Simulation summary

surface reaction Al(CH3CH(CH2)CH3)(Me-amd)(ads) → Al(Me-amd)(ads) + CH3CH(CH2)CH3(ads) on RhAl(110) (Al/Rh termination), Me-amd: N,N'-dimethylacetamidinate
functional: harmonic transition-state theory on RPBE//rev-vdW-DF2
log10 of the forward rate constant in s⁻¹ (200 °C): 9.8
log10 of the forward rate constant in s⁻¹ (300 °C): 10.6
log10 of the forward rate constant in s⁻¹ (400 °C): 11.1
log10 of the backward rate constant in s⁻¹ (300 °C, per site at unit coverages): 5.9

the reaction cyclo[CCHCH(O)CH2CH2CH]* → cyclo[CCCH2CH2CH(O)CH]* + H* on Ru(0001)
functional: harmonic transition-state theory on r2SCAN+rVV10//rev-vdW-DF2
remark: the same calculation in rev-vdW-DF2 missed its lab check on barriers
log10 of the forward rate constant in s⁻¹ (200 °C): 9.8
log10 of the forward rate constant in s⁻¹ (300 °C): 10.4
log10 of the forward rate constant in s⁻¹ (400 °C): 10.9
log10 of the backward rate constant in s⁻¹ (300 °C, per site at unit coverages): 6.4

the reaction Ta(NH3)Cl* → TaCl* + NH3* on N-terminated ε-TaN(10-11)
functional: harmonic transition-state theory on r2SCAN+rVV10//rev-vdW-DF2
remark: the same calculation in rev-vdW-DF2 missed its lab check on barriers
log10 of the forward rate constant in s⁻¹ (200 °C): 6.7
log10 of the forward rate constant in s⁻¹ (300 °C): 7.7
log10 of the forward rate constant in s⁻¹ (400 °C): 8.4
log10 of the backward rate constant in s⁻¹ (300 °C, per site at unit coverages): 4.2

reaction Ir(acac)* + O* → Ir(CH3C(O)CC(CH3)O)* + OH* on Ir(211), acac: acetylacetonate
functional: harmonic transition-state theory on RPBE//rev-vdW-DF2
log10 of the forward rate constant in s⁻¹ (200 °C, per site at unit coverages): -4.5
log10 of the forward rate constant in s⁻¹ (300 °C, per site at unit coverages): -1.4
log10 of the forward rate constant in s⁻¹ (400 °C, per site at unit coverages): 0.8
log10 of the backward rate constant in s⁻¹ (300 °C, per site at unit coverages): 0.4

the reaction B2* → 2 B* on Si-terminated NbSi2(10-12)
functional: harmonic transition-state theory on optB88-vdW//rev-vdW-DF2
remark: the same calculation in rev-vdW-DF2 missed its lab check on barriers; the surface itself rearranges; a lower path, on which other bonds change too, may exist
log10 of the forward rate constant in s⁻¹ (200 °C): 3.5
log10 of the forward rate constant in s⁻¹ (300 °C): 5.2
log10 of the forward rate constant in s⁻¹ (400 °C): 6.4
log10 of the backward rate constant in s⁻¹ (300 °C, per site at unit coverages): -1.0

splitting of chemisorbed WOCl into adsorbed WCl and an oxygen adatom on Si-terminated WSi2(112) with the tetragonal structure
functional: harmonic transition-state theory on RPBE//rev-vdW-DF2
remark: a much lower path may exist
log10 of the forward rate constant in s⁻¹ (200 °C): -1.8
log10 of the forward rate constant in s⁻¹ (300 °C): 0.8
log10 of the forward rate constant in s⁻¹ (400 °C): 2.6

Mo(NH)Cl3* → Mo(HCl)NCl2* on the Mo/N-terminated β-Mo2N(001) surface
functional: harmonic transition-state theory on optB88-vdW//rev-vdW-DF2
remark: the same calculation in rev-vdW-DF2 missed its lab check on barriers; the program warned about an electronic state; no saddle was found on the path
log10 of the forward rate constant in s⁻¹ (200 °C): -8.0
log10 of the forward rate constant in s⁻¹ (300 °C): -4.0
log10 of the forward rate constant in s⁻¹ (400 °C): -1.1

the reaction cyclo[CH(CH3)CH2CH2CH2CH2CH2]* → cyclo[C(CH3)CH2CH2CH2CH2CH2]* + H* on Mo(110)
functional: harmonic transition-state theory on RPBE//rev-vdW-DF2
remark: the reactant is unbound in this method, so this means little
log10 of the forward rate constant in s⁻¹ (200 °C): 0.0
log10 of the forward rate constant in s⁻¹ (300 °C): 2.2
log10 of the forward rate constant in s⁻¹ (400 °C): 3.7

reaction ScCpCl* → ScCl* + (Cp)* on Al/Sc-terminated Al3Sc(111)
functional: harmonic transition-state theory on rev-vdW-DF2
remark: this method missed its lab check on barriers; DFT didn't follow the whole path
log10 of the forward rate constant in s⁻¹ (200 °C): -4.6
log10 of the forward rate constant in s⁻¹ (300 °C): -1.6
log10 of the forward rate constant in s⁻¹ (400 °C): 0.5
log10 of the backward rate constant in s⁻¹ (300 °C, per site at unit coverages): 6.7

surface reaction N(CH3)2_ads → CH3NCH2_ads + H_ads on IrAl(110), Al/Ir termination
functional: harmonic transition-state theory on rev-vdW-DF2
remark: this method missed its lab check on barriers
log10 of the forward rate constant in s⁻¹ (200 °C): 9.7
log10 of the forward rate constant in s⁻¹ (300 °C): 10.3
log10 of the forward rate constant in s⁻¹ (400 °C): 10.7
log10 of the backward rate constant in s⁻¹ (300 °C, per site at unit coverages): 4.4

reaction of adsorbed H2O with adsorbed Cl to form adsorbed HCl and adsorbed OH on the Si-terminated (10-12) facet of TaSi2
functional: harmonic transition-state theory on RPBE//rev-vdW-DF2
log10 of the forward rate constant in s⁻¹ (200 °C, per site at unit coverages): 9.0
log10 of the forward rate constant in s⁻¹ (300 °C, per site at unit coverages): 9.6
log10 of the forward rate constant in s⁻¹ (400 °C, per site at unit coverages): 9.9
log10 of the backward rate constant in s⁻¹ (300 °C, per site at unit coverages): 10.9

SiH2* → SiH* + H* on the Si-terminated NiSi2(111) surface
functional: harmonic transition-state theory on r2SCAN+rVV10//rev-vdW-DF2
remark: the same calculation in rev-vdW-DF2 missed its lab check on barriers
log10 of the forward rate constant in s⁻¹ (200 °C): 9.1
log10 of the forward rate constant in s⁻¹ (300 °C): 9.8
log10 of the forward rate constant in s⁻¹ (400 °C): 10.3
log10 of the backward rate constant in s⁻¹ (300 °C, per site at unit coverages): 8.4